Simulation summary

NbW (Cmmm, no. 65) by RPBE (remark: +1.09 eV on another face) → adsorption energy of C by RPBE 0.82 eV
Y2Au2Zn15 (0001) surface (R-3m, no. 166) by RPBE → adsorption energy of C by RPBE 2.41 eV, adsorption energy of O by RPBE -1.03 eV, adsorption energy of C less that of O by RPBE 3.44 eV
chalcopyrite LiGaTe2 (I-42d), (110) surface by RPBE (remark: relaxed again to a volume 9% larger than its try's) → adsorption energy of C by RPBE 4.89 eV
LiPrP (0001) surface (P63/mmc, no. 194) by RPBE → adsorption energy of C by RPBE 1.53 eV